Computed values

With transition-state theory on optB88-vdW//r2SCAN+rVV10, we obtain for the reaction Ru(EtCp)(dmpd) → Ru(EtCp)* + dmpd* (Ru(EtCp)(dmpd) = (2,4-dimethylpentadienyl)(ethylcyclopentadienyl)ruthenium) at a full inhibitor layer of pyridine (bound by pyridine → C5H4N* + ½ H2; 4.5 per nm²) on bare TiN(100) (1.78 nm² cell, gas at 10 Pa) (remark: not checked against measurements; from a constrained structure, not a true saddle; its electronic state is in doubt; with estimated vibrations) a log10 of the surface reaction rate constant relative to the adsorbed state, k in s⁻¹, T = 250 °C of -72.2.

With r2SCAN+SOC, we obtain for AlB2-type niobium diboride [P6/mmm] (geometry optimized at the r²SCAN level) a ⟨vF⟩ of 9.17 ×10⁵ m/s.

Calculations on the gas-phase ion-pair formation e⁻ + Zn(EtCp) → Zn⁺ + EtCp⁻ + e⁻ with B2GP-PLYP-D3(BJ)//ωB97X-D3(BJ) (remark: not checked against measurements) yield a 0 K thermochemical limit for the reaction of 8.20 eV.

With DFT-HSE06, we obtain for a nitrogen monovacancy (V_N) in sinoite (disilicon dinitride oxide) (ground-state configuration in each charge state) (remark: the same atoms are lower as another defect; the supercell may bias an open shell's anisotropy; it may have changed its form; not checked against measurements) a CTL (+1/0) referenced to the valence band edge, -2% in-plane biaxial strain on (001) of 2.863 eV.

Calculations on an O atom (neighbours Ga at 1.85 Å (which has 3 O), Ga at 1.85 Å (4 O), Zn at 1.94 Å (3 O); 2.44 Å from the defect) at an O vacancy (charge +1; the missing O was bonded to 3 Ga and 1 Zn; nearest metals Ga at 1.6 Å, Zn at 2.2 Å, Ga at 2.5 Å, Ga at 2.5 Å and Ga at 3.2 Å) in gallium zinc oxide (amorphous, 5 Ga per 1 Zn) with LAK on r2SCAN geometries (remark: a learned potential made the glass; this form is never the stable one in HSE06) yield a local s spin magnetization inside the PAW sphere of 0.009 electrons and a l = 1 projected spin population in the atom's PAW augmentation sphere of 0.059 electrons.

With DFT-r2SCAN, we obtain for brittle cleavage along a (111) sheet of Ti solutes occupying Si lattice sites in silicon [Fd-3m] (Ti coverage 1.95 atoms nm⁻² or 1 per 4 primitive 1×1 cells, no net cell charge, cleavage through a 2.36 Å interlayer gap) a largest magnetic moment on any atom after rigid separation by 1.4 Å of 0.48 μB, a largest magnetic moment on any atom after rigid separation by 2.2 Å of 0.62 μB and a maximum atomic moment m_max in the large-separation limit of rigid cleavage of 0.73 μB.

With LAK on r2SCAN geometries, we obtain for a Ga atom (bonded to 5 O; 2.71 Å from the defect) at an O vacancy holding two H (charge 0; as two H on metals; the missing O was bonded to 2 In and 1 Zn; nearest metals In at 2.0 Å, Zn at 2.3 Å, In at 2.4 Å, Ga at 2.8 Å and Ga at 3.4 Å) in amorphous In-Ga-Zn oxide (In:Ga:Zn = 3:2:1) (remark: such values missed their lab check; a learned potential made the glass) a ⁷¹Ga quadrupolar coupling constant C_Q of -25.0 MHz.

Calculations on perovskite SrHfO3 with 2 Ba for Sr in 8 formula units (one quasi-random cell, stress-free, space group P21/m, pseudocubic axes a ≤ b ≤ c) with r2SCAN+rVV10 (remark: this method missed its lab check) yield a soft-mode frequency along the a axis of 128 cm⁻¹, a b-axis soft-mode frequency of 121 cm⁻¹, a frequency of the soft mode polarized along c of 211 cm⁻¹, a soft-mode fraction of the ionic dielectric tensor component ε_ion,aa of 0.20, a relative contribution of the soft mode to the lattice dielectric constant along b of 0.14 and a soft-mode fraction of the ionic dielectric constant along c of 0.32.

With rev-vdW-DF2, we obtain for the reaction CH3C(O)CHCCHCH* → CH3C(O)CHCCHC* + H* on Ir(111) a stretched C-H bond length in the TS geometry (bond breaking) of 1.52 Å, a transition-state imaginary-mode wavenumber with immobile slab atoms, sign dropped of 861 cm⁻¹, a net adsorbate charge at the transition state from Bader analysis of -0.68 e and a ZPE correction to the forward barrier of -0.14 eV.

With DD-RSH-CAM, we obtain for chlorine at the oxygen position (Cl_O) in zirconium silicate [I41/amd] (remark: this method missed its lab check) a most positive stable charge of 1 e and a lowest thermodynamically stable charge state of -1 e.

With transition-state theory on r2SCAN+rVV10, we obtain for the reaction [C4H8O]* + Ru(PhEt)(Et-chd) → [C4H8O]Ru(PhEt)* + Et-chd (Ru(PhEt)(Et-chd) = (1-ethyl-1,4-cyclohexadiene)(ethylbenzene)ruthenium) at a full inhibitor layer of butanal (bound by butanal → C4H8O*; 0.9 per nm²) on amorphous Si3N4, surface groups: 4.3 NH2/nm² + 4.3 NH/nm² (1.16 nm² periodic slab, gas held at 10 Pa) (remark: not checked against measurements; a spectator ligand has slipped on or left its metal; from a constrained structure, not a true saddle; its edge-sharing tetrahedra may be unusually reactive; one patch of a glass that a learned potential made; the constraint may raise the top; the slab has a lower form; with estimated vibrations) a common logarithm of the net per-site reaction rate in s⁻¹ at 150 °C, competition from other reactions ignored of -32.8, a common logarithm of the net per-site reaction rate in s⁻¹ at 250 °C, competition from other reactions ignored of -26.5 and a common logarithm of the net per-site reaction rate in s⁻¹ at 350 °C, competition from other reactions ignored of -22.2.

Calculations on H2O adsorbed on a full inhibitor layer of butylphosphonic acid (bound by BuPO3H2 + OH* → PC4H10O3* + H2O; 4.5 per nm²) on hydroxylated monoclinic ZrO2(-111), with 4.5 bridging OH per nm² (1.33 nm² cell, gas at 10 Pa) with transition-state theory on HSE06-D3(BJ)//r2SCAN+rVV10 (remark: r2SCAN+rVV10 missed its lab check on layers' densities and losses; the reference surface relaxed to a lower form) yield a log10 θeq of the intact molecule at 250 °C, neglecting reactions of -7.9.

Calculations on the gas-phase dissociative ionization e⁻ + SnMe2(OH) → SnMe(OH) + CH3⁺ + 2 e⁻ with r2SCAN-D4//ωB97X-D3(BJ) (remark: not checked against measurements) yield a 0 K thermochemical limit for the reaction of 11.35 eV.

Calculations on gaseous Hf(vinyl)(OMe)3 with PBE0-D3(BJ) yield a Hf-C bond length (central atom to ligand) of 2.218 Å, a Hf-O bond length (central atom to ligand) of 1.909 Å, an IAO net atomic charge on the central hafnium atom of 1.52 e and a q_Bader(Hf), central atom of 2.58 e.

Calculations on an O vacancy near the interface of amorphous ZrO2 on amorphous Al2O3 (0.1 Å into the amorphous Al2O3 from interface 1, total charge 0, reaction: the O vacancy + H2 → 2 H on its cations) with RPBE (remark: one path at one site in one model; the H2 is bound to the site; a doubtful saddle; no saddle lies above both ends; not checked against measurements) yield an apparent activation energy relative to the separated neutral site and gas-phase H2 of 1.18 eV.

Calculations on the reaction MoO2Br2* → MoO2Br* + Br* on Mo(110) precovered with 3.6 Br per nm² (1.12 nm² cell) with harmonic transition-state theory on RPBE//rev-vdW-DF2 (remark: the saddle has no imaginary mode on a rigid slab; the layer rearranges into a higher form than its reference, and a lower one may exist; may be too fast, as any rise to the separated fragments isn't counted) yield a log10(reaction probability per collision from the gas) at 300 °C, site blocking by the layer ignored of 0.0.